PET-OMat-S (machine-learned potential) predicts that trigonal BaCa2S3 (space group No. 164) has a lowest optical phonon at the zone centre (negative if imaginary) of 83.21 cm⁻¹.
PET-OMAD-S (machine-learned potential) gives cubic InLi2Sn (space group No. 225) (under an applied pressure of 4 GPa) a lowest optical phonon at the zone centre (negative if imaginary) of 99.36 cm⁻¹.
PET-MAD-S 1.6 (machine-learned potential) gives tetragonal IMgScSe2 (space group No. 119) a lowest optical phonon at the zone centre (negative if imaginary) of 36.69 cm⁻¹.
PET-OMAD-S (machine-learned potential) predicts that a free-standing 2D crystal of GeSSe has a lowest optical phonon at the zone centre (negative if imaginary) of 143.4 cm⁻¹.
PBE+D3(BJ) predicts that trigonal Cl6PbSi (space group No. 149) has a lowest optical phonon at the zone centre (negative if imaginary) of -39.59 cm⁻¹.
r2SCAN meta-GGA predicts that hexagonal CIn (space group No. 186) has a lowest optical phonon at the zone centre (negative if imaginary) of 78.57 cm⁻¹.
Stillinger-Weber (force field) gives hexagonal CdSe2Zn (space group No. 186) (+1.5% biaxial strain parallel to (0001)) a lowest optical phonon at the zone centre (negative if imaginary) of 42.26 cm⁻¹.
SevenNet-0 (machine-learned potential) predicts that a free-standing 2D crystal of BiClTe (uniaxial strain εxx = -0.8%, x ∥ shortest lattice vector) has a lowest optical phonon at the zone centre (negative if imaginary) of 58.34 cm⁻¹.
PBE+D3(BJ) predicts that rhombohedral GaInSSe (space group No. 160) has a lowest optical phonon at the zone centre (negative if imaginary) of 48.93 cm⁻¹.
r2SCAN meta-GGA predicts that chalcopyrite AgInS2 (space group I-42d) (-1% biaxial strain in the (110) plane) has a lowest optical phonon at the zone centre (negative if imaginary) of 29.70 cm⁻¹.
MACE-MPA-0 (machine-learned potential) gives antifluorite CMg2 a lowest optical phonon at the zone centre (negative if imaginary) of 299.1 cm⁻¹.
PET-MAD-S 1.6 (machine-learned potential) gives cubic B6Y (space group No. 221) (lattice parameters set to LaB6 values) a lowest optical phonon at the zone centre (negative if imaginary) of -73.92 cm⁻¹.